Simulation summary

crystal  symmetry  case  functional  remark  result
Au2 Nb1  No. 191  neutral V<sub>Nb</sub>, Nb-rich conditions  r2SCAN  -  defect formation energy 1.92 eV
ordered Cd<sub>0.75</sub>Zn<sub>0.25</sub>S  No. 215  H<sub>i</sub>, growth conditions most conducive to defect formation  r2SCAN with HSE06 band edges  -  formation energy with the Fermi level at midgap 1.27 eV
rhombohedral LaAlO3  R-3c  N on O's site next to a vacancy of O  HSE06  -  complex binding energy (neutral pair from neutral constituents, positive if bound) 2.34 eV
Cu1 Eu1 In4  No. 63  (001) surface plane, terminated by half a plane of In, with In and EuCuIn beneath  r2SCAN  -  WF 4.15 eV
rock salt magnesia  -  V<sub>O</sub>-Na<sub>Mg</sub> complex  r2SCAN  -  complex binding energy ((Na<sub>Mg</sub>-V<sub>O</sub>)[+] from Na<sub>Mg</sub>[−] + V<sub>O</sub>[2+], positive if bound) 1.31 eV; complex binding energy ((Na<sub>Mg</sub>-V<sub>O</sub>)[0] from Na<sub>Mg</sub>[−] + V<sub>O</sub>[+], positive if bound) 0.73 eV; complex binding energy ((Na<sub>Mg</sub>-V<sub>O</sub>)[−] from Na<sub>Mg</sub>[−] + V<sub>O</sub>[0], positive if bound) 0.06 eV
cubic indium sesquioxide  -  Sn<sub>In</sub>  HSE06  -  magnetic moment (q = +1) 0 μB
O6 Sr1 Ti2 Zn1  No. 15  (010) surface plane, Zn-terminated, with 2 O and Sr beneath  r2SCAN  -  surface energy 0.90 J/m²
Fe2AlB2  Cmmm  dilute Cu solute  r2SCAN  it replaces Al  solution energy referenced to the solute chemical potential at saturation 0.73 eV; volume change -1.8 Å³ per solute atom